{"compound": "Hf2TiRh3", "space_group": "P4/mmm", "system": "(101) surface, 8.8 Å film", "method": "PET-MAD-S 1.6 (machine-learned potential)", "specific surface energy [J/m²]": 2.25}
{"compound": "monoclinic La8PtAu2(110)", "space_group": "C2/m, No. 12", "system": "film thickness 10.0 Å", "method": "DFT-HSE06", "remark": "doubtful: it includes the strain energy of another functional's geometry", "specific surface energy [J/m²]": 0.82}